r²SCAN gives orthorhombic Y3GaSe2 [No. 71] an elastic modulus c11 of 117 GPa, an elastic modulus c12 of 21.6 GPa, an elastic modulus c13 of 68.6 GPa, an elastic modulus c22 of 181 GPa, an elastic modulus c23 of 22.2 GPa and an elastic modulus c33 of 129 GPa.
r²SCAN predicts that monoclinic IrPt2Ga8 [No. 12] has an elastic modulus c44 of 68.2 GPa, an elastic modulus c55 of 66.4 GPa, an elastic modulus c66 of 59.7 GPa, an elastic modulus c15 of 2.3 GPa, an elastic modulus c25 of 2.0 GPa and an elastic modulus c35 of 5.9 GPa.
r2SCAN+rVV10 gives triclinic (NH4)2TiP4O13 [No. 2] an elastic modulus c11 of 97.5 GPa, an elastic modulus c12 of 19.7 GPa, an elastic modulus c13 of 17.6 GPa, an elastic modulus c22 of 84.5 GPa, an elastic modulus c23 of 9.6 GPa and an elastic modulus c33 of 40.8 GPa.
r2SCAN+rVV10 gives triclinic Bi2MgF12 [No. 2] an elastic modulus c24 of 3.0 GPa, an elastic modulus c25 of -2.3 GPa, an elastic modulus c26 of -0.9 GPa, an elastic modulus c34 of 1.1 GPa, an elastic modulus c35 of 1.4 GPa and an elastic modulus c36 of -2.0 GPa.
r2SCAN+rVV10 gives trigonal CsCaYBr6 [No. 163] an elastic modulus c11 of 26.5 GPa, an elastic modulus c12 of 15.6 GPa, an elastic modulus c13 of 9.9 GPa, an elastic modulus c33 of 7.5 GPa, an elastic modulus c44 of 6.5 GPa and an elastic modulus c15 of 3.7 GPa.
r²SCAN predicts that orthorhombic ScHfZr6 [No. 38] has an elastic modulus c44 of 53.1 GPa, an elastic modulus c55 of 40.9 GPa and an elastic modulus c66 of 41.6 GPa.
r²SCAN gives YPtAl [Pnma] an elastic modulus c11 of 166 GPa, an elastic modulus c12 of 89.8 GPa, an elastic modulus c13 of 96.6 GPa, an elastic modulus c22 of 191 GPa, an elastic modulus c23 of 96.0 GPa and an elastic modulus c33 of 172 GPa.
r2SCAN+rVV10 predicts that monoclinic Ba2Mg2Bi3 [No. 12] has an elastic modulus c46 of -0.9 GPa.
r²SCAN gives orthorhombic ScZr2Au3 [No. 65] an elastic modulus c11 of 190 GPa, an elastic modulus c12 of 97.8 GPa, an elastic modulus c13 of 105 GPa, an elastic modulus c22 of 177 GPa, an elastic modulus c23 of 113 GPa and an elastic modulus c33 of 174 GPa.
r²SCAN predicts that monoclinic MgNi6Al3 [No. 11] has an elastic modulus c44 of 80.0 GPa, an elastic modulus c55 of 49.4 GPa, an elastic modulus c66 of 107 GPa, an elastic modulus c15 of -52.3 GPa, an elastic modulus c25 of 22.8 GPa and an elastic modulus c35 of 21.5 GPa.
r²SCAN predicts that orthorhombic V3C [No. 59] has an elastic modulus c44 of 109 GPa, an elastic modulus c55 of 82.2 GPa and an elastic modulus c66 of 107 GPa.
r²SCAN gives Ra2Mg(BO3)2 [R-3m] an elastic modulus c11 of 206 GPa, an elastic modulus c12 of 105 GPa, an elastic modulus c13 of 45.2 GPa, an elastic modulus c33 of 93.6 GPa, an elastic modulus c44 of 18.2 GPa and an elastic modulus c14 of 16.0 GPa.
r2SCAN+U+rVV10 predicts that triclinic CrSO4·5H2O [No. 2] has an elastic modulus c45 of -2.0 GPa, an elastic modulus c46 of -3.2 GPa and an elastic modulus c56 of 1.8 GPa.
r²SCAN gives hexagonal Mg2Zr3Pd3 [No. 193] an elastic modulus c11 of 142 GPa, an elastic modulus c12 of 124 GPa, an elastic modulus c13 of 84.5 GPa, an elastic modulus c33 of 155 GPa and an elastic modulus c44 of 40.2 GPa.
r²SCAN predicts that La3Pd3Pt [Imm2] has an elastic modulus c44 of 13.6 GPa, an elastic modulus c55 of 14.5 GPa and an elastic modulus c66 of 26.6 GPa.
r²SCAN gives orthorhombic Ti3Nb2Sn [No. 65] an elastic modulus c11 of 209 GPa, an elastic modulus c12 of 82.5 GPa, an elastic modulus c13 of 112 GPa, an elastic modulus c22 of 219 GPa, an elastic modulus c23 of 111 GPa and an elastic modulus c33 of 174 GPa.
r2SCAN+rVV10 gives C24H38Br2NiO2P2 [P-1] an elastic modulus c44 of 7.1 GPa, an elastic modulus c55 of 4.8 GPa, an elastic modulus c66 of 6.4 GPa, an elastic modulus c14 of 1.8 GPa, an elastic modulus c15 of -2.9 GPa and an elastic modulus c16 of -0.7 GPa.
r²SCAN gives monoclinic La4IrPd [No. 11] (remark: elastically unstable) an elastic modulus c11 of 62.5 GPa, an elastic modulus c12 of 26.7 GPa, an elastic modulus c13 of 39.2 GPa, an elastic modulus c22 of 58.0 GPa, an elastic modulus c23 of 31.6 GPa and an elastic modulus c33 of 95.5 GPa.
r2SCAN+U+rVV10 predicts that triclinic MoC4O4F6 [No. 2] has an elastic modulus c11 of 36.0 GPa, an elastic modulus c12 of 10.2 GPa, an elastic modulus c13 of 7.3 GPa, an elastic modulus c22 of 16.8 GPa, an elastic modulus c23 of 14.6 GPa and an elastic modulus c33 of 24.1 GPa.
r2SCAN+rVV10 predicts that monoclinic C7H7MnN7O [No. 9] has an elastic modulus c44 of 5.0 GPa, an elastic modulus c55 of 8.9 GPa, an elastic modulus c66 of 12.9 GPa, an elastic modulus c15 of 1.8 GPa, an elastic modulus c25 of -1.9 GPa and an elastic modulus c35 of 4.3 GPa.
r²SCAN predicts that orthorhombic HfZrSn4 [No. 38] has an elastic modulus c11 of 165 GPa, an elastic modulus c12 of 78.8 GPa, an elastic modulus c13 of 63.9 GPa, an elastic modulus c22 of 155 GPa, an elastic modulus c23 of 54.9 GPa and an elastic modulus c33 of 118 GPa.
r²SCAN gives Ba8Ni2Au [C2/m] an elastic modulus c11 of 23.0 GPa, an elastic modulus c12 of 11.7 GPa, an elastic modulus c13 of 7.8 GPa, an elastic modulus c22 of 24.8 GPa, an elastic modulus c23 of 12.3 GPa and an elastic modulus c33 of 17.8 GPa.
r²SCAN gives rhombohedral Y8CO4N3 [No. 166] an elastic modulus c11 of 310 GPa, an elastic modulus c12 of 82.3 GPa, an elastic modulus c13 of 89.7 GPa, an elastic modulus c33 of 281 GPa, an elastic modulus c44 of 113 GPa and an elastic modulus c14 of -7.4 GPa.
r²SCAN gives K2Be(SO4)2·2H2O [P21/c] an elastic modulus c11 of 48.2 GPa, an elastic modulus c12 of 24.0 GPa, an elastic modulus c13 of 12.3 GPa, an elastic modulus c22 of 57.8 GPa, an elastic modulus c23 of 13.7 GPa and an elastic modulus c33 of 65.0 GPa.